Formula, Symmetry, Case, Theory, Remark, Result
"hydrogen-covered Si(001)-(2×1) surface, apart from the reaction site, with one phosphorus atom in the nearest equivalent top-layer site that has no bond to the reaction site", -, "reaction Ge2H6(g) → GeH3* + GeH3* (dissociative adsorption) at the two atoms of one dimer (bare Si and bare Si), no hydrogen adsorbed on phosphorus, 2.36 nm^2 supercell", RPBE//r²SCAN+rVV10, not checked against measurements, "adsorption energy prior to reaction, negative for binding 0.18 eV; reaction energy relative to the separated reactants -1.89 eV"
monoclinic gallium oxide, -, "C–Li complex (C_O–Li_Ga), most stable geometry for each charge state", DD-r²SCAN, not checked against measurements, "min eig(Pij), elastic dipole tensor, q = +2, EF − E_VBM = 0 (positive for expansion) 4.4 eV; intermediate principal value of the elastic dipole tensor (positive = expansive) for charge state +2, Fermi level at the VBM 11.2 eV; largest principal value of the elastic dipole tensor in charge state +2 with the Fermi level at the VBM (positive for lattice expansion) 23.6 eV"
the reaction cyclo[C(CH3)(SiI3)CHCHCHCH]* → cyclo[C(CH3)(SiI2)CHCHCHCH]* + I* on Si-terminated PtSi(011) (axes b < a < c), -, -, harmonic transition-state theory on RPBE//rev-vdW-DF2, -, "200 °C forward rate constant, log10(k/s⁻¹) 7.3; 300 °C forward rate constant, log10(k/s⁻¹) 8.4; 400 °C forward rate constant, log10(k/s⁻¹) 9.1; lg(k_rev/s⁻¹) at 300 °C, site-normalised, unit coverages -1.9; log10 of the reaction probability per incident gas molecule at 300 °C -8.9"
polar o-phase (Pca21) HfO₂ (001) film with 6 layers of metal ions and vacuum on both sides, -, "polar c axis, 1×2 cell, 2 OH⁻ on the P+ face and 2 H⁺ on the P− face, 1 Be_Hf + 1 V_O per 52 Å² cell, Be in the outermost cation layer of the P− face", one-shot HSE06 on r²SCAN+rVV10 orbitals and geometries, not checked against measurements; includes a lasting rearrangement of the host, solution energy (taking up wurtzite BeO and giving off monoclinic HfO2) -0.190 eV per Be
Al(CH₃)₂Cl/W(110), -, -, detailed balance with unit sticking on r²SCAN+rVV10//rev-vdW-DF2, "the same calculation in rev-vdW-DF2 missed its lab check on binding energies; some starts fell apart, so it may be short-lived", log₁₀ of the desorption rate coefficient in s⁻¹ at 200 °C -7.1; log₁₀ of the desorption rate coefficient in s⁻¹ at 300 °C -2.8; log₁₀ of the desorption rate coefficient in s⁻¹ at 400 °C 0.2
H at an O vacancy site in amorphous In Ga oxide with In and Ga in the atomic ratio 3:1, -, mean over 7 sites with 3×In + 1×Ga around each, HSE06, a learned potential made the glass; not checked against measurements; in r2SCAN it would probably ionise first at some sites, "minimum single-hop migration barrier of H among metal sites, q = +1 1.54 eV"
coherently strained Ta on Mg(0001), -, -, PBEsol, the same calculation in r2SCAN+rVV10 missed its lab check on wetting, "formation energy per atom of monolayer 1 relative to the unstrained bulk metal (negative = wetting) 2.11 eV; ΔEf (ML 2) per atom vs. unstrained bulk metal -0.21 eV; ΔEf (ML 3) per atom vs. unstrained bulk metal 0.33 eV; difference in surface energy between the 1 ML-covered and clean substrate, film atoms referenced to the bulk metal 3.87 J m⁻²; Eb per atom at 1 ML vs. free atoms (positive = bound) 6.82 eV; subsurface burial energy of the first monolayer, per atom (negative if burial is favored) -0.89 eV"
isolated system of one neutral zinc atom and one neutral cesium atom, -, "lowest potential curve found, separated-atom asymptote set to zero", scalar-relativistic r²SCAN, not checked against measurements, E_int at R = 0.3 Å 9809.6 eV; E_int at R = 0.35 Å 6614.2 eV; E_int at R = 0.4 Å 4644.6 eV; E_int at R = 0.45 Å 3267.1 eV; E_int at R = 0.5 Å 2345.7 eV; E_int at R = 0.6 Å 1305.2 eV
"orthorhombic antipolar Hf₀.₅Zr₀.₅O₂ (space group No. 61, Pbca) containing gallium on 6.25% of its cation sites and charge-balancing oxygen vacancies on 1.56% of its O sites", -, "epitaxially strained to the (111) plane of the polar phase at +1% biaxial strain, in its own lowest-energy orientation, single Hf₁₅Zr₁₅Ga₂O₆₃ SQS", r²SCAN+rVV10, not checked against measurements, total energy difference with respect to the Pca2_1 ferroelectric film -1.6 meV per formula unit
a-GaZnO (Ga:Zn = 5:1), -, "Ga atom (bonded to 4 O; 3.39 Å from the defect) at an O vacancy holding two H (charge 0; as two H on metals; the missing O was bonded to 3 Ga; nearest metals Ga at 1.6 Å, Ga at 2.0 Å, Ga at 2.1 Å, Ga at 3.5 Å and Ga at 3.5 Å)", r²SCAN, such values missed their lab check; a learned potential made the glass, ⁷¹Ga C_Q 23.0 MHz; quadrupole asymmetry parameter η 0.78
wurtzite AlN with Ca on 6.25% of the cation sites and compensating vacancies on 2.08% of the N sites, -, "stress-free, one quasi-random Al45Ca3N47 cell", r²SCAN+rVV10, this method missed its lab check, "high-frequency relative permittivity ε∞ perpendicular to c 4.39; electronic contribution-only relative permittivity ε∞,33, 3 ∥ c 4.60"
amorphous SiO₂ with 4.1 OH/nm², -, "reaction O-[C3H9Si]* + HfCp2Cl2 → O-Hf(C5H5)2Cl* + [C3H9Si]Cl (HfCp2Cl2 = dichlorobis(cyclopentadienyl)hafnium) at a full inhibitor layer of (dimethylamino)trimethylsilane (bound by SiMe3(NMe2) + H* → SiC3H9* + C2H7N; 2.8 per nm²), less one molecule per cell,, cell footprint 1.45 nm²", r²SCAN+rVV10, not checked against measurements; one patch of a glass that a learned potential made; the slab has a lower form, "reaction energy with the products still adsorbed, referenced to the separated reactants 0.93 eV; ΔEr for non-interacting reactants going to non-interacting products -0.16 eV"
AlI adsorbed on Mo(111), -, -, RPBE//rev-vdW-DF2, the same calculation in rev-vdW-DF2 missed its lab check, "adsorption energy ΔE_ads (exothermic negative) -3.29 eV; energy of formation from Al(s), HI(g) and H₂(g) -2.88 eV"
wurtzite CoO(0001) with 5.7 bridging OH per nm² (a model of native cobalt oxide), -, "reaction Hf(NEtMe)4 → Hf(NEtMe)3* + NEtMe* (with further changes of bonds; Hf(NEtMe)4 = tetrakis(ethylmethylamido)hafnium), cell footprint 1.40 nm²", HSE06-D3(BJ)//r²SCAN+rVV10, r2SCAN+rVV10 missed its lab check on barriers; a higher saddle may lie on the way, apparent activation energy relative to the separated reactants -1.35 eV
cyclo[C(CH3)CH2CH2CH2CH] adsorbed on Ru(0001), -, -, detailed balance with unit sticking on r²SCAN+rVV10//rev-vdW-DF2, the same calculation in rev-vdW-DF2 missed its lab check on binding energies, log₁₀ of the desorption rate coefficient in s⁻¹ at 200 °C -2.2; log₁₀ of the desorption rate coefficient in s⁻¹ at 300 °C 1.4; log₁₀ of the desorption rate coefficient in s⁻¹ at 400 °C 3.8
gas-phase reaction BH2Ph → BH2 + Ph, -, -, CCSD(T)//PBE0-D3(BJ), not checked against measurements, bond dissociation enthalpy at 298 K 499.5 kJ mol⁻¹
α-alumina, R3̄c, Si at the O position (Si_O), DD-RSH-CAM, -, "nearest-neighbour distance dNN of Si (neighbour: O), charge +6 1.75 angstrom; Si off-site displacement, q = +6 1.96 angstrom; nearest-neighbour distance dNN of Si (neighbour: O), charge +4 1.61 angstrom; Si off-site displacement, q = +4 1.22 angstrom; nearest-neighbour distance dNN of Si (neighbour: O), charge +3 1.67 angstrom; Si off-site displacement, q = +3 1.15 angstrom"
Ge(001)-2×1 with all other surface sites capped by H, -, "band of the rock of SiH3 bonded to Ge (4 modes per cell) at the reacting site after the step Si2H6(g) → SiH3* + SiH3* (at the two atoms of one dimer (bare Ge and bare Ge)), cell covering 2.6 square nanometres", r²SCAN+rVV10, the product may have lower forms, min. harmonic freq. in the band 495 cm-1; harmonic wave number of the uppermost mode in the band 511 cm-1
"In-Ga-Zn oxide (amorphous, 4:1:1 metal atomic ratio)", -, "In atom (neighbours O at 2.11, 2.17, 2.25, 2.25 and 2.38 Å; H at 1.87 Å; nearest metal In at 3.23 Å; 1.8 Å from the defect) at an O vacancy holding one H (charge -1; as H on metal; the missing O was bonded to 4 In; nearest metals In at 1.8 Å, In at 2.0 Å, In at 2.6 Å, In at 2.8 Å and In at 3.4 Å)", HSE06 ΔSCF on r²SCAN geometries, "not checked against measurements; a learned potential made the glass; it may ionize in a larger cell; metals trap two of the electrons, and in HSE06 such forms are almost never as stable as charge +1; without the cell's charged background, about 0.2 eV higher per unit of positive charge", In 3d core-level binding energy shift relative to the In average in the defect-free film 0.16 eV
gaseous n-C4F9, -, name: nonafluorobutyl radical, PBE0-D3(BJ)//ωB97X-D3(BJ), this method's mean absolute error is over its lab check's limit, electron affinity (adiabatic) 1.83 eV
cleavage of the Ge(SiH₃)₂–SiH₃ bond in gas-phase Ge(SiH₃)₃, -, -, CCSD(T)//ωB97X-D3(BJ), not checked against measurements, D_0 2.37 eV
isolated system of one neutral aluminum atom and one neutral platinum atom, -, "lowest potential curve found, separated-atom asymptote set to zero", scalar-relativistic Hartree-Fock, not checked against measurements, E_int at R = 0.25 Å 9514.1 eV; E_int at R = 0.3 Å 6086.0 eV; E_int at R = 0.35 Å 4094.0 eV; E_int at R = 0.4 Å 2857.8 eV; E_int at R = 0.45 Å 2037.2 eV; E_int at R = 0.5 Å 1475.0 eV
IGZO (InGaZnO₄), P2/m, "O self-interstitial (Oᵢ), Ga and Zn ordered in rows, charge +1, spin 1/2, about Cs symmetry, nucleus: Ga with 5 O at 1.87 to 2.04 Å, 2.04 Å from the atom with the most spin", HSE06, the state is in doubt; the isotropic part lacks core polarization, ⁶⁹Ga isotropic hyperfine coupling -12.4 MHz; anisotropic part (A∥ − a_iso)/2 of the ⁶⁹Ga hyperfine interaction -0.23 MHz
an O vacancy near the interface of amorphous Al2O3 on amorphous InGa3Zn2O8, -, "5.0 Å into the amorphous InGa3Zn2O8 from interface 1, at a site bonded to 2 Ga + 2 Zn", HSE06, one site in one model; one charge is only metastable; the glass itself may hold the carrier; includes a wider rearrangement of the stack; not converged with the cell's size; a lower structure may be missing; this method missed its lab check; includes rebonding, "Franck–Condon (vertical) transition level from charge +1 to +2, above Ev of a-InGa₃Zn₂O₈ 0.60 eV; relaxation energy after the vertical transition from charge +1 to +2 2.42 eV; configuration coordinate displacement ΔQ for the +2/+1 transition 11.9 amu^½ Å"
the gas-phase reaction HfCl3(NEtMe) → HfHCl3 + MeN=CHMe, -, -, ωB97M(2)//PBE0-D3(BJ), not checked against measurements, enthalpy of reaction at 298 K 218.1 kJ mol⁻¹
an isolated pair of neutral Ni and Nb atoms, -, "lowest electronic state found, head-on collision, by centre-of-mass energy", scalar-relativistic r²SCAN, not checked against measurements, classical turning point at 1000 eV 0.601 angstrom; classical turning point at 3000 eV 0.4214 angstrom
"In-Ga-Zn oxide (amorphous, 2:1:1 metal atomic ratio)", -, "Zn atom (bonded to 3 O at 1.84 to 1.96 Å), quenched structure 6, no defects", LAK on r²SCAN geometries, such values missed their lab check; a learned potential made the glass, ⁶⁷Zn quadrupole coupling constant (C_Q) 54.0 MHz
La-doped anatase TiO₂ with 2 La on the Ti sublattice and 2 H at interstitial sites per 8 f.u., -, "energetically most favorable arrangement found, stress-free cell (P1̄), referred to ideal anatase axes with a ≤ b, mechanically clamped single-domain response at 0 K", PBEsol, the same calculation in r2SCAN+rVV10 missed its lab check; the anatase cell is partly reconstructed, isotropic average of the static dielectric tensor 23.6; zero-frequency relative permittivity along a 26.9; static dielectric tensor component εbb 26.9; total (ionic + electronic) dielectric constant in the c direction 17.0
gas-phase dissociation norbornadiene → C7H7 (SMILES C1=CC2C=C[C]1C2) + H, -, "parent molecule: bicyclo[2.2.1]hepta-2,5-diene", B2GP-PLYP-D3(BJ)//ωB97X-D3(BJ), not checked against measurements, D_0 4.58 eV
a-InGaO (In:Ga = 1:1), -, "Ga atom (bonded to 4 O at 1.82 to 1.87 Å) (the 3rd highest in coupling of 3 such), quenched structure 4, no defects", LAK on r²SCAN geometries, such values missed their lab check; a learned potential made the glass, ⁷¹Ga C_Q 14.7 MHz
bare Ir(111) slab, -, "intact adsorbed SiMe3(OMe), areal coverage of 0.98 per square nanometer", r²SCAN on r²SCAN+rVV10 geometries, -, work function (WF) of the surface with the adsorbed species 4.28 eV
SiH₄/AlN(101̄0) with Al–F capping on every top Al and N–H capping on every top N, -, "intact molecule, surface coverage 1.08 nm^-2", r²SCAN+rVV10, -, minimum nonbonded Si(ads)···H(surf) distance 2.77 angstrom; largest change in Si-H bond length on adsorption 0.006 angstrom